Simulation summary

formula, symmetry, theory, states at the Fermi level [per eV per atom]
La3VN5, I4/mcm, r2SCAN, 0.38
barium zinc indium germanide (Ba2Zn3InGe4), "P-4m2, tetragonal", r2SCAN, 0.21
ordered Mg0.5Zn0.5Au7, "P4/mmm, tetragonal", r2SCAN, 0.29
ε-hafnium dihydride, "I4/mmm, tetragonal", r2SCAN, 0.16
Mg3Pt2AuGa3, P-62m, r2SCAN, 0.32
NbAs2, C2/m, r2SCAN, 0.068
Zr6CoS2, Pnnm, r2SCAN, 0.80
Mg-Pd-Ga compound Mg3Pd2Ga7, "R-3m, rhombohedral", r2SCAN, 0.34
La2GeTe, "Pmmn, orthorhombic", r2SCAN+rVV10, 0.094
W-Pd-Al compound WPd12Al3, "P4/mmm, tetragonal", r2SCAN, 0.46
Ni2Cu3, R-3m, r2SCAN, 0.53
BaPtAuAl5, Imm2, r2SCAN, 0.26
lanthanum silver gallium germanide (LaAg2GaGe), "P4/nmm, tetragonal", r2SCAN, 0.37
Sr2Ni2Sn2N, C2/m, r2SCAN, 0.46
niobium manganese aluminum boride (Nb2Mn5AlB2), "P4/mbm, tetragonal", r2SCAN, 0.35
Ni-Au-Zn compound Ni2AuZn4, "I4/mmm, tetragonal", r2SCAN, 0.37
iridium germanide (Ir2Ge3), "R-3c, rhombohedral", r2SCAN, 0.61
Pd3Au5, Cmmm, r2SCAN, 0.33
yttrium palladium oxide (YPd3O6), "Cmmm, orthorhombic", r2SCAN, 0.17
Sc-Mg-Zr compound Sc8MgZr2, "C2/m, monoclinic", r2SCAN, 1.10
iron cobalt phosphide (FeCoP), "P4/nmm, tetragonal", r2SCAN, 0.37
Sr2Pd3BiSb4, P-4m2, r2SCAN+rVV10, 0.40
La2Rh3PtAs4, P-4m2, r2SCAN, 0.57
lutetium scandium cobalt silicide (LuScCoSi2), "C2/m, monoclinic", r2SCAN, 0.45
In2MoTeO8, "Cmmm, orthorhombic", r2SCAN, 0.038
Mg-Pd-Cu-Ag compound Mg4Pd2CuAg, "R-3m, rhombohedral", r2SCAN, 0.34
Y-Ag-Au compound Y2AgAu, "P4/mmm, tetragonal", r2SCAN, 0.54
Mg-Au compound MgAu10, "C2/m, monoclinic", r2SCAN, 0.26
Ca-Pt-Ag compound Ca6Pt5Ag, "Cmmm, orthorhombic", r2SCAN, 0.17
Sr-Ca-Ni-Sn compound SrCaNi4Sn2, "P-6m2, hexagonal", r2SCAN, 0.57
erbium cobalt silicide (Er5Co4Si14), "P21/c, monoclinic", r2SCAN, 0.29
rubidium palladium vanadium sulfide (Rb2PdVS4), "Fddd, orthorhombic", r2SCAN+rVV10, 0.40